Calculated properties

formula  symmetry  theory  calculated band gap [eV]
Ba2BiScO6  Fm-3m  HSE06  3.55
Ba4AsTe2Br  R-3m  HSE06  0.78